Rh3NiB2 (C2/m), neutral Ni vacancy, 36-atom cell, from the pure elements | r2SCAN-L (remark: doubtful: it includes the strain energy of another functional's geometry) | defect formation enthalpy ΔHf 0.37 eV
TbRuGa3 (#221) | DFT (PBEsol) | cell length a 6.327 Å
Mg4ScSe5 (#139), (100) facet, 7.7 Å film | PET-OMat-S (machine-learned potential) | surface energy 0.65 J m-2
ZrTiNbSb (#139) | r2SCAN meta-GGA | S-wave velocity of the polycrystalline material 2.924 km s⁻¹ | Debye temperature ΘD from the average sound velocity 359.6 K